| Formula | Case | Functional | Result |
|---|---|---|---|
| gaseous GaH2Me | name: dihydrido(methyl)gallium | ωB97M-V without VV10//ωB97X-D3(BJ) | μ_tot 0.67 D |
| gaseous (SiMe2O)3 | name: hexamethylcyclotrisiloxane | ωB97M-V without VV10//ωB97X-D3(BJ) | μ_tot 0.02 D; mean static electronic polarizability volume α′ 21.8 Å³ |
| gaseous [Cu(OH)]2 | - | PBE0-D3(BJ) | molecular dipole 5.55 D; HOMO energy level -6.22 eV; calculated HOMO–LUMO gap 3.09 eV; zero-point energy (ZPE) 72.6 kJ/mol; S⦵(298 K) 346 J/(mol K); calculated harmonic wavenumber of the strongest IR absorption band 790 cm-1 |
| isolated system of one neutral tungsten atom and one neutral mercury atom | lowest state found, a positive value means Hg is the positive end of the dipole | scalar-relativistic r²SCAN | μ(R = 2.8 Å) -0.23 D |
| gaseous IrH2(hfac)(CO) | hfac: hexafluoroacetylacetonate | ωB97X-D3(BJ) | μ_tot 0.38 D |
| gaseous TeCl(NH2) | name: amidochlorotellurium | ωB97M-V without VV10//ωB97X-D3(BJ) | μ_tot 1.84 D |
| isolated system of one neutral calcium atom and one neutral zinc atom | lowest state found, a positive value means Zn is the positive end of the dipole | scalar-relativistic r²SCAN | μ(R = 1.8 Å) -7.60 D; μ(R = 2 Å) -1.21 D; μ(R = 2.2 Å) -1.48 D; μ(R = 2.4 Å) -1.84 D; μ(R = 2.6 Å) 1.02 D; μ(R = 2.8 Å) 0.70 D |
| isolated system of one neutral boron atom and one neutral yttrium atom | lowest state found, a positive value means Y is the positive end of the dipole | scalar-relativistic r²SCAN | μ(R = 0.4 Å) 0.52 D; μ(R = 0.45 Å) 0.69 D; μ(R = 0.5 Å) 0.93 D; μ(R = 0.6 Å) 1.60 D; μ(R = 0.7 Å) 2.47 D; μ(R = 0.8 Å) 3.38 D |
| an isolated pair of neutral Ca and Kr atoms | lowest electronic state found, positive if the Kr end is positive | scalar-relativistic r²SCAN | μ(R = 2 Å) 2.04 D; μ(R = 2.2 Å) 2.80 D; μ(R = 2.4 Å) 3.23 D; μ(R = 2.6 Å) 3.35 D; μ(R = 2.8 Å) 3.20 D; μ(R = 3 Å) 2.86 D |
| gaseous MoCp2Cl2 | name: dichlorobis(cyclopentadienyl)molybdenum | ωB97M-V without VV10//ωB97X-D3(BJ) | μ_tot 7.07 D |
| gaseous In(SiH2F)F2 | - | ωB97X-D3(BJ) | μ_tot 4.30 D |
| an isolated pair of neutral Br and Pt atoms | lowest electronic state found, positive if the Pt end is positive | scalar-relativistic r²SCAN | μ(R = 0.35 Å) -3.43 D; μ(R = 0.4 Å) -4.18 D; μ(R = 0.45 Å) -2.21 D; μ(R = 0.5 Å) 0.07 D; μ(R = 0.6 Å) 2.49 D; μ(R = 0.7 Å) 2.35 D |
| gaseous In2(C2H7N2)2(Me)4 (C2H7N2 has SMILES CN(C)[NH-]) | from the crystal with space group P-1, 1 formula unit per primitive cell, hypothetical packing copied from the Ga analogue | rev-vdW-DF2 | total dipole moment μ_tot 0.00 D; harmonic frequency of the softest vibrational mode 14 cm-1; ⟨In–C⟩ 2.173 Å; ⟨In–N⟩ 2.269 Å |
| gaseous MoH(O)2Br | - | ωB97X-D3(BJ) | μ_tot 1.61 D |
| gaseous [BCl3]2 | - | PBE0-D3(BJ) | molecular dipole 0.05 D; HOMO energy level -9.11 eV; calculated HOMO–LUMO gap 7.23 eV; zero-point energy (ZPE) 41.6 kJ/mol; S⦵(298 K) 455 J/(mol K); calculated harmonic wavenumber of the strongest IR absorption band 984 cm-1 |
| gaseous AsCl2(OtBu) | - | PBE0-D3(BJ) | molecular dipole 2.25 D; HOMO energy level -8.20 eV; calculated HOMO–LUMO gap 6.94 eV; zero-point energy (ZPE) 338.3 kJ/mol; S⦵(298 K) 437 J/(mol K); calculated harmonic wavenumber of the strongest IR absorption band 964 cm-1 |
| gaseous ZnMe(iBu) | - | PBE0-D3(BJ) | molecular dipole 0.41 D; HOMO energy level -6.80 eV; calculated HOMO–LUMO gap 6.51 eV; zero-point energy (ZPE) 409.5 kJ/mol; S⦵(298 K) 401 J/(mol K); calculated harmonic wavenumber of the strongest IR absorption band 3092 cm-1 |
| isolated system of one neutral yttrium atom and one neutral tellurium atom | lowest state found, a positive value means Te is the positive end of the dipole | scalar-relativistic r²SCAN | μ(R = 1.4 Å) -1.10 D; μ(R = 1.5 Å) 0.73 D; μ(R = 1.6 Å) -1.02 D; μ(R = 1.8 Å) -2.78 D; μ(R = 2 Å) -4.26 D; μ(R = 2.2 Å) -5.08 D |
| gaseous RuCpF(CO)2 | - | ωB97X-D3(BJ) | μ_tot 5.24 D |
| isolated system of one neutral technetium atom and one neutral lanthanum atom | lowest state found, a positive value means La is the positive end of the dipole | scalar-relativistic r²SCAN | μ(R = 1.4 Å) 1.05 D; μ(R = 1.5 Å) 1.34 D; μ(R = 1.6 Å) 1.68 D; μ(R = 1.8 Å) 2.44 D; μ(R = 2 Å) 3.97 D |
| isolated system of one neutral magnesium atom and one neutral sulfur atom | lowest state found, a positive value means S is the positive end of the dipole | scalar-relativistic r²SCAN | μ(R = 0.125 Å) 2.61 D; μ(R = 0.15 Å) 2.68 D; μ(R = 0.2 Å) 2.84 D; μ(R = 0.25 Å) 2.99 D; μ(R = 0.3 Å) 1.89 D; μ(R = 0.35 Å) -0.56 D |
| isolated system of one neutral rhenium atom and one neutral mercury atom | lowest state found, a positive value means Hg is the positive end of the dipole | scalar-relativistic r²SCAN | μ(R = 1.6 Å) 0.68 D; μ(R = 1.8 Å) -1.77 D; μ(R = 2 Å) -0.62 D; μ(R = 2.2 Å) 0.96 D; μ(R = 2.4 Å) 1.01 D; μ(R = 2.6 Å) 0.96 D |
| gaseous CoCl2(NCMe) | name: (acetonitrile)dichlorocobalt | ωB97M-V without VV10//ωB97X-D3(BJ) | μ_tot 9.43 D |
| gaseous CdCl | - | PBE0-D3(BJ) | molecular dipole 3.52 D; HOMO energy level -6.51 eV; calculated HOMO–LUMO gap 2.74 eV; zero-point energy (ZPE) 1.9 kJ/mol; S⦵(298 K) 253 J/(mol K); calculated harmonic wavenumber of the strongest IR absorption band 314 cm-1 |